Ta₆B₄C₅ in C2/m; r²SCAN; bulk modulus: 320 GPa